compound & space group & system & theory & remark & result \\
\hline
chlorine–lanthanum neutral-atom pair in isolation & - & state: lowest found, ratio: interaction energy / unscreened nuclear repulsion energy & scalar-relativistic r2SCAN & not checked against measurements; r2SCAN's free La atom has a configuration that isn't the lowest in CCSD(T) & Coulomb screening factor for atoms 1 Å apart 0.0120; Coulomb screening factor for atoms 1.1 Å apart 0.00895; Coulomb screening factor for atoms 1.2 Å apart 0.00651; Coulomb screening factor for atoms 1.3 Å apart 0.00467; Coulomb screening factor for atoms 1.4 Å apart 0.00331; Coulomb screening factor for atoms 1.5 Å apart 0.00225 \\
reaction [NbOCl(OH)3(H2O)]⁻ + Cl⁻ + H⁺ ⇌ [NbOCl2(OH)2(H2O)]⁻ + H2O in aqueous solution & - & - & DLPNO-CCSD(T)/CBS//B3LYP-D4 plus ωB97M-V/SMD solvation with no outer waters and a literature proton hydration energy & not checked against measurements, and ωB97M-V/SMD's mean absolute error on binding constants is 8.1 log units & decadic logarithm of K_eq at 25 °C 10.6 \\
reaction AlCl3* + ScBr3* → AlBrCl3* + ScBr2* on the Al/Sc-terminated Al3Sc(111) surface & - & - & RPBE//rev-vdW-DF2 & only an estimate, as no saddle converged; further bonds break past the saddle; the top lies below the separated reactants or products & activation energy relative to the separately adsorbed reactants 0.79 eV \\
Si & Fd-3m & ordered alloy with B on 1 of 16 Si sites, neutral Si15B cell of symmetry F-43m, in shear on (111) along [11-2], other stresses relaxed & DFT (r2SCAN) & - & shear-induced dilatation at 1.4% shear strain 0.0 %; shear-induced dilatation at 3.5% shear strain 0.0 %; shear-induced dilatation at 7% shear strain -0.1 %; shear-induced dilatation at 10.5% shear strain -0.3 %; shear-induced dilatation at 14% shear strain -0.5 %; shear-induced dilatation at 17.5% shear strain -0.8 % \\
diffusion of the Ti vacancy along the metastable form of the coincidence interface of C54 TiSi2(001) with N-terminated wurtzite AlN(000-1) & - & surface meshes matched 4:9, azimuthal rotation 0.1°, epitaxial strains in AlN of 2.5% and 1.9%, Miller indices for a < b < c & DFT (r2SCAN) & this method missed its lab check; an idealized interface; the clean interface may be only metastable & energy of the defect at the boundary minus that of the same defect in bulk TiSi2 -2.54 eV \\
indium gallium zinc oxide InGaZnO4 & P2/m & F interstitial adjacent to a Sn atom occupying a Ga lattice site, cations ordered, energetically most favourable configuration at each charge & DFT (r2SCAN) & not checked against measurements & lowest principal value of the force dipole tensor at defect charge q = 0 (positive when it dilates the crystal) 13.0 eV; intermediate principal elastic dipole component, charge 0 (sign convention: positive = expansive) 17.1 eV; P_1 in the 0 charge state (elastic dipole principal values ordered P_1 ≥ P_2 ≥ P_3, positive for dilatation of the crystal) 18.1 eV \\
isolated GaN(0001) slab of 2 cation planes built from the P6_3mc wurtzite phase & - & bare, faces named by its polarization as cut & one-shot HSE06 on r2SCAN+rVV10 orbitals and geometries & not checked against measurements; the film left that phase as it relaxed, and what it became depends on the search; the k-mesh can miss a band edge & ionization energy at the positive polar face 6.31 eV; IP on the negative side of the polarization 6.31 eV; EA (positive polar face) 2.46 eV; E_ea (negatively polarised face) 2.46 eV; theoretical energy band gap (counting any surface states) 3.85 eV \\
magnesium oxide MgO & Fm-3m & Mg PKA, one simulation of a primary knock-on atom with 6 bonds to oxygen, 0 K cell of 184 atoms, launched with 56.3 eV roughly 3° off [211] and 37° from head-on toward a bonded neighbor, launch line passing 1.1 Å from the oxygen atom 3.5 Å ahead & r2SCAN molecular dynamics & - & distance of the primary knock-on atom (PKA) from its initial position at 385.67 fs 2.92 Å \\
gaseous AlBr2 & - & name: aluminium dibromide & ωB97M-V without VV10//ωB97X-D3(BJ) & - & electric dipole moment 1.57 D \\
indium gallium oxide (amorphous, 1 In per 5 Ga) & - & H atom (of a hydroxyl; nearest O at 0.995 and 1.69 Å; its O has Ga at 1.96 Å (which has 5 O), In at 2.15 Å (6 O)) at interstitial H (charge +1; as a hydroxyl; nearest metals Ga at 2.4 Å, Ga at 2.5 Å, In at 2.5 Å, Ga at 2.8 Å and Ga at 2.9 Å) & DFT (r2SCAN) & such values missed their lab check, which had only other elements; a learned potential made the glass & ²H quadrupolar coupling constant (C_Q) 0.200 MHz; η_Q 0.12 \\
outward diffusion of B at the Rh(111) surface & - & 1.8 B atoms/nm², from its most stable site 2.15 to 4.3 Å deep to that up to 2.15 Å deep & rev-vdW-DF2 + harmonic transition-state theory & not checked against measurements & decadic logarithm of the 200 °C rate coefficient in s⁻¹ -14.4; decadic logarithm of the 300 °C rate coefficient in s⁻¹ -9.6; decadic logarithm of the 400 °C rate coefficient in s⁻¹ -6.2 \\
amorphous SiOCN (hydrogen content 11 at.%, cell composition Si40O40N18C10H14) & - & reaction Si-N + HCl → Si-Cl + H-N of one molecule with one Si-N bond, search over bonds of this kind, lowest result & r2SCAN on r2SCAN+rVV10 geometries & the same calculation in r2SCAN+rVV10 missed its lab check on reaction energies; the glass is a bond-switching model & overall reaction energy from the free gas molecule and guest-free glass to the product (negative if downhill) -0.85 eV \\
the reaction SiHCH3* → CH3* + SiH* on Ru(0001) & - & - & rev-vdW-DF2 & this method missed its lab check; a bond is so stretched that an adsorbate may be little more than its pieces; the barrier may be far too high, as the path may not begin at the reactant's lowest pose & energy barrier for the surface reaction from the adsorbed initial state 1.10 eV \\
non-crystalline In–Ga–Zn oxide with [In]:[Ga]:[Zn] = 4:1:1 & - & O atom (bonded to 2 In and 2 Zn; 3.74 Å from the defect) at an O vacancy holding two H (charge 0; as two H on metals; the missing O was bonded to 4 In; nearest metals In at 2.2 Å, In at 2.2 Å, In at 2.2 Å, In at 2.3 Å and In at 3.7 Å) & LAK on r2SCAN geometries & such values missed their lab check; a learned potential made the glass; includes a lasting rearrangement of the glass & C_Q(¹⁷O) 2.39 MHz \\
aluminum nitride AlN & - & Ge atom occupying a N lattice site, spin-polarized, total moment 2 μB at charge state +3 and 3 μB at charge state +2 & DD-r2SCAN & one charge is never the lowest (negative U) & (+3/+2) triple donor level above the valence band 1.35 eV; (+3/+2) triple donor level below the conduction band 5.30 eV \\
wurtzite ZnO & P63mc & Co on Zn's site, charge 0, spin 3/2, about C3v symmetry, nucleus: O with 4 Zn at 1.97 to 1.98 Å, 3.22 Å from the atom with the most spin & hybrid DFT (HSE06) & - & ¹⁷O Fermi contact term -0.08 MHz; anisotropic ¹⁷O hyperfine coupling constant b (A∥ = a + 2b) -0.36 MHz; nuclear quadrupole coupling constant of ¹⁷O 0.06 MHz; spin-up minus spin-down electron count in the atom's Voronoi cell 0.002 electrons; spin-up minus spin-down p occupation in the atom's PAW sphere 0.001 electrons \\
β-Si3N4 & P63/m & Cr atom occupying a Si lattice site & hybrid DFT (HSE06) & - & nearest-neighbour Cr–N distance, charge state -2 1.94 Å; Cr displacement from the ideal lattice site, charge state -2 0.05 Å \\
gaseous AlH3(AsH3) & - & name: (arsine)trihydridoaluminium & binary-encounter-Bethe (BEB) theory on Hartree-Fock orbitals with an ωB97M-V threshold & not checked against measurements & total electron-impact ionization cross section Q_ion(12 eV) 0.720 Å²; total electron-impact ionization cross section Q_ion(15 eV) 2.21 Å²; total electron-impact ionization cross section Q_ion(20 eV) 4.96 Å²; total electron-impact ionization cross section Q_ion(30 eV) 8.07 Å²; total electron-impact ionization cross section Q_ion(50 eV) 9.76 Å²; total electron-impact ionization cross section Q_ion(70 eV) 9.64 Å² \\
C_i near the SiO2/4H-SiC(1-100) interface & - & 3.9 Å into the 4H-SiC from interface 1, bonded to 1 C + 2 Si at charge +2, bonded to 1 C + 3 Si at charge -2 & TASK & one site in one model; shallow levels aren't counted & most stable defect charge state at the valence-band edge of 4H-SiC 2 e; most stable charge state when E_F lies at the CBM of 4H-SiC -2 e \\
regular Al-O bond near the interface of Al2O3 on Ge(001) & - & 0.9 Å into the amorphous Al2O3 from interface 1, the upper (001) face of Ge against Al2O3, total charge 0, reaction: Al-O + H2 → Al-H + H-O & HISS + transition-state theory with a kT/h prefactor & one path at one site in one model; not checked against measurements & common logarithm of the forward rate coefficient in s⁻¹, with zero-point correction, at 125 °C -16.3; common logarithm of the forward rate coefficient in s⁻¹, with zero-point correction, at 400 °C -4.1 \\
bond cleavage in MoO2NBr* yielding MoO2N* and Br* on the Mo/N-terminated (001) facet of β-phase Mo2N & - & - & rev-vdW-DF2 & - & r(Mo···Br) of the scissile bond in the transition structure 3.25 Å; modulus of the imaginary harmonic frequency of the transition structure on a rigid slab 37 1/cm; net adsorbate charge at the transition state from Bader analysis -1.96 e; E_ZPE(TS) − E_ZPE(IS) -0.01 eV \\
(100) HfF4 with one additional HfF4 unit & - & added Hf atom (originally bonded to 6 F) carrying 2 py (py = pyridine), 1.52 nm² supercell & r2SCAN+rVV10 & - & q_Bader(Hf) 2.85 e; Σq_Bader over the ligands 0.31 e; outward relaxation of the Hf atom 0.10 Å; shortest bond distance from the Hf atom to the surface 2.03 Å; number of surface bonds retained by the Hf atom 4 \\
gaseous SiCl(NMe2)⁺ & - & doublet, cation of: chloro(dimethylamido)silicon & ωB97X-D3(BJ) & - & Hirshfeld charge q(Si) 0.66 e; Hirshfeld charge q(Cl) 0.09 e; q_Hirshfeld(NMe2) 0.26 e; integrated spin density on the Si atom (Hirshfeld partitioning) 0.75; integrated spin density on the Cl atom (Hirshfeld partitioning) 0.15; Hirshfeld ρ_spin(NMe₂) 0.10 \\
non-crystalline In–Ga–Zn oxide with [In]:[Ga]:[Zn] = 10:1:1 & - & In atom (bonded to 5 O; 3.88 Å from the defect) at interstitial H (charge -1; as H on metal; nearest metals In at 1.9 Å, In at 2.3 Å, In at 2.9 Å, Ga at 3.1 Å and Ga at 3.4 Å) & LAK on r2SCAN geometries & such values missed their lab check, which had only other elements; a learned potential made the glass; usually not the lowest form at this charge & QCC C_Q for In-115 -272 MHz \\